Within r2SCAN meta-GGA, a-Co50Fe21Ta17Nb12 (remark: a learned potential made the glass) is found to have a specific heat capacity in the harmonic approximation at 500 K of 0.292 J/(g K) and a specific heat capacity in the harmonic approximation at 600 K of 0.294 J/(g K).
amorphous Fe74B18Co5Nb2Cu1 was studied in r2SCAN meta-GGA (remark: a learned potential made the glass; some cells are partly ordered), where its specific heat capacity in the harmonic approximation at 100 K equals 0.230 J/(g K), its specific heat capacity in the harmonic approximation at 150 K equals 0.326 J/(g K), its specific heat capacity in the harmonic approximation at 200 K equals 0.384 J/(g K), its specific heat capacity in the harmonic approximation at 250 K equals 0.420 J/(g K), its specific heat capacity in the harmonic approximation at 300 K equals 0.443 J/(g K) and its specific heat capacity in the harmonic approximation at 400 K equals 0.470 J/(g K).
Within r2SCAN+rVV10, melt-quenched amorphous Ge24Ag9Te67 (remark: a learned potential made the glass) is found to have a specific heat capacity in the harmonic approximation at 500 K of 0.219 J/(g K) and a specific heat capacity in the harmonic approximation at 600 K of 0.220 J/(g K).
Within r2SCAN+rVV10, melt-quenched amorphous 65SnO2–22ZnO–13WO3 (mol%) (remark: a learned potential made the glass) is found to have a specific heat capacity in the harmonic approximation at 500 K of 0.442 J/(g K) and a specific heat capacity in the harmonic approximation at 600 K of 0.457 J/(g K).
melt-quenched amorphous 60.8HfO2–13.9Nb2O5–12.7La2O3–12.7BaO (mol%) was studied in r2SCAN+rVV10 (remark: a learned potential made the glass), where its specific heat capacity in the harmonic approximation at 500 K equals 0.367 J/(g K) and its specific heat capacity in the harmonic approximation at 600 K equals 0.378 J/(g K).
Within r2SCAN+rVV10, melt-quenched amorphous 77HfO2–13TiO2–10SiO2 (mol%) (remark: a learned potential made the glass) is found to have a specific heat capacity in the harmonic approximation at 100 K of 0.127 J/(g K), a specific heat capacity in the harmonic approximation at 150 K of 0.190 J/(g K), a specific heat capacity in the harmonic approximation at 200 K of 0.241 J/(g K), a specific heat capacity in the harmonic approximation at 250 K of 0.280 J/(g K), a specific heat capacity in the harmonic approximation at 300 K of 0.309 J/(g K) and a specific heat capacity in the harmonic approximation at 400 K of 0.347 J/(g K).
Within r2SCAN+rVV10, melt-quenched amorphous 38.9B2O3–61.1SiO2 (mol%) (remark: a learned potential made the glass) is found to have a specific heat capacity in the harmonic approximation at 100 K of 0.305 J/(g K), a specific heat capacity in the harmonic approximation at 150 K of 0.455 J/(g K), a specific heat capacity in the harmonic approximation at 200 K of 0.587 J/(g K), a specific heat capacity in the harmonic approximation at 250 K of 0.703 J/(g K), a specific heat capacity in the harmonic approximation at 300 K of 0.805 J/(g K) and a specific heat capacity in the harmonic approximation at 400 K of 0.968 J/(g K).
Within r2SCAN+rVV10, melt-quenched amorphous 73.4In2O3–10.1Al2O3–16.5SnO2 (mol%) (remark: a learned potential made the glass) is found to have a specific heat capacity in the harmonic approximation at 100 K of 0.166 J/(g K), a specific heat capacity in the harmonic approximation at 150 K of 0.243 J/(g K), a specific heat capacity in the harmonic approximation at 200 K of 0.303 J/(g K), a specific heat capacity in the harmonic approximation at 250 K of 0.347 J/(g K), a specific heat capacity in the harmonic approximation at 300 K of 0.378 J/(g K) and a specific heat capacity in the harmonic approximation at 400 K of 0.418 J/(g K).
a-Fe57Co30Ta13 was studied in r2SCAN meta-GGA (remark: a learned potential made the glass; some cells are partly ordered), where its specific heat capacity in the harmonic approximation at 500 K equals 0.331 J/(g K) and its specific heat capacity in the harmonic approximation at 600 K equals 0.333 J/(g K).
melt-quenched amorphous 30.7Al2O3–43.1SiO2–26.1HfO2 (mol%) was studied in r2SCAN+rVV10 (remark: a learned potential made the glass), where its specific heat capacity in the harmonic approximation at 500 K equals 0.664 J/(g K) and its specific heat capacity in the harmonic approximation at 600 K equals 0.700 J/(g K).
amorphous Al54Hf46 oxynitride with 17% N was studied in r2SCAN+rVV10 (remark: a learned potential made the glass), where its specific heat capacity in the harmonic approximation at 100 K equals 0.133 J/(g K), its specific heat capacity in the harmonic approximation at 150 K equals 0.211 J/(g K), its specific heat capacity in the harmonic approximation at 200 K equals 0.278 J/(g K), its specific heat capacity in the harmonic approximation at 250 K equals 0.331 J/(g K), its specific heat capacity in the harmonic approximation at 300 K equals 0.371 J/(g K) and its specific heat capacity in the harmonic approximation at 400 K equals 0.426 J/(g K).
Within r2SCAN+rVV10, melt-quenched amorphous Si0.75Zr0.25O1.607N0.262 (remark: a learned potential made the glass) is found to have a specific heat capacity in the harmonic approximation at 500 K of 0.788 J/(g K) and a specific heat capacity in the harmonic approximation at 600 K of 0.835 J/(g K).
Within r2SCAN+rVV10, melt-quenched amorphous Sb18Ge17Te65 (remark: a learned potential made the glass) is found to have a specific heat capacity in the harmonic approximation at 100 K of 0.176 J/(g K), a specific heat capacity in the harmonic approximation at 150 K of 0.194 J/(g K), a specific heat capacity in the harmonic approximation at 200 K of 0.202 J/(g K), a specific heat capacity in the harmonic approximation at 250 K of 0.205 J/(g K), a specific heat capacity in the harmonic approximation at 300 K of 0.208 J/(g K) and a specific heat capacity in the harmonic approximation at 400 K of 0.210 J/(g K).
Within r2SCAN+rVV10, melt-quenched amorphous Si0.84Sr0.16O0.349N0.994 (remark: a learned potential made the glass) is found to have a specific heat capacity in the harmonic approximation at 500 K of 0.810 J/(g K) and a specific heat capacity in the harmonic approximation at 600 K of 0.863 J/(g K).
Within r2SCAN meta-GGA, amorphous Fe71P18Mo6B5 (remark: a learned potential made the glass) is found to have a specific heat capacity in the harmonic approximation at 100 K of 0.239 J/(g K), a specific heat capacity in the harmonic approximation at 150 K of 0.332 J/(g K), a specific heat capacity in the harmonic approximation at 200 K of 0.384 J/(g K), a specific heat capacity in the harmonic approximation at 250 K of 0.414 J/(g K), a specific heat capacity in the harmonic approximation at 300 K of 0.433 J/(g K) and a specific heat capacity in the harmonic approximation at 400 K of 0.454 J/(g K).
Within r2SCAN+rVV10, melt-quenched amorphous Si0.78Al0.22O1.351N0.359 (remark: a learned potential made the glass) is found to have a specific heat capacity in the harmonic approximation at 100 K of 0.233 J/(g K), a specific heat capacity in the harmonic approximation at 150 K of 0.390 J/(g K), a specific heat capacity in the harmonic approximation at 200 K of 0.525 J/(g K), a specific heat capacity in the harmonic approximation at 250 K of 0.639 J/(g K), a specific heat capacity in the harmonic approximation at 300 K of 0.735 J/(g K) and a specific heat capacity in the harmonic approximation at 400 K of 0.879 J/(g K).
a-Fe67B20W8Zr5 was studied in r2SCAN meta-GGA (remark: a learned potential made the glass), where its specific heat capacity in the harmonic approximation at 500 K equals 0.400 J/(g K) and its specific heat capacity in the harmonic approximation at 600 K equals 0.407 J/(g K).
Within r2SCAN+rVV10, melt-quenched amorphous P10Te90 (remark: a learned potential made the glass) is found to have a specific heat capacity in the harmonic approximation at 100 K of 0.173 J/(g K), a specific heat capacity in the harmonic approximation at 150 K of 0.190 J/(g K), a specific heat capacity in the harmonic approximation at 200 K of 0.198 J/(g K), a specific heat capacity in the harmonic approximation at 250 K of 0.202 J/(g K), a specific heat capacity in the harmonic approximation at 300 K of 0.205 J/(g K) and a specific heat capacity in the harmonic approximation at 400 K of 0.208 J/(g K).
melt-quenched amorphous 41.8Al2O3–58.2ZrO2 (mol%) was studied in r2SCAN+rVV10 (remark: a learned potential made the glass), where its specific heat capacity in the harmonic approximation at 100 K equals 0.189 J/(g K), its specific heat capacity in the harmonic approximation at 150 K equals 0.319 J/(g K), its specific heat capacity in the harmonic approximation at 200 K equals 0.429 J/(g K), its specific heat capacity in the harmonic approximation at 250 K equals 0.516 J/(g K), its specific heat capacity in the harmonic approximation at 300 K equals 0.582 J/(g K) and its specific heat capacity in the harmonic approximation at 400 K equals 0.670 J/(g K).
Within r2SCAN meta-GGA, amorphous Fe39Co33B28 (remark: a learned potential made the glass) is found to have a specific heat capacity in the harmonic approximation at 100 K of 0.223 J/(g K), a specific heat capacity in the harmonic approximation at 150 K of 0.328 J/(g K), a specific heat capacity in the harmonic approximation at 200 K of 0.396 J/(g K), a specific heat capacity in the harmonic approximation at 250 K of 0.442 J/(g K), a specific heat capacity in the harmonic approximation at 300 K of 0.472 J/(g K) and a specific heat capacity in the harmonic approximation at 400 K of 0.508 J/(g K).
Within r2SCAN+rVV10, melt-quenched amorphous Ge37Se49Te14 (remark: a learned potential made the glass) is found to have a specific heat capacity in the harmonic approximation at 500 K of 0.293 J/(g K) and a specific heat capacity in the harmonic approximation at 600 K of 0.295 J/(g K).
melt-quenched amorphous Sb27Ge5Te56S12 was studied in r2SCAN+rVV10 (remark: a learned potential made the glass), where its specific heat capacity in the harmonic approximation at 100 K equals 0.178 J/(g K), its specific heat capacity in the harmonic approximation at 150 K equals 0.199 J/(g K), its specific heat capacity in the harmonic approximation at 200 K equals 0.208 J/(g K), its specific heat capacity in the harmonic approximation at 250 K equals 0.213 J/(g K), its specific heat capacity in the harmonic approximation at 300 K equals 0.216 J/(g K) and its specific heat capacity in the harmonic approximation at 400 K equals 0.219 J/(g K).
a-Ni82Co12P6 was studied in r2SCAN meta-GGA (remark: a learned potential made the glass; some cells are partly ordered), where its specific heat capacity in the harmonic approximation at 500 K equals 0.423 J/(g K) and its specific heat capacity in the harmonic approximation at 600 K equals 0.428 J/(g K).
melt-quenched amorphous 88.3SiO2–8.4P2O5–3.4Al2O3 (mol%) was studied in r2SCAN+rVV10 (remark: a learned potential made the glass; the cells have voids), where its specific heat capacity in the harmonic approximation at 500 K equals 0.967 J/(g K) and its specific heat capacity in the harmonic approximation at 600 K equals 1.03 J/(g K).